First-principles data

[PET-OMat-S (machine-learned potential)] Pb₈STe₇ (P1̄), neutral tellurium-site vacancy (site 4 of 4), 32-atom supercell, elemental reference states: formation energy E_f = 1.82 eV
[HSE06] Ag₅Cu (P4/mmm), neutral silver-site vacancy (site 3 of 3), Cu-rich environment, 24 atoms per supercell (remark: doubtful: it includes the strain energy of another functional's geometry): formation energy E_f = 0.86 eV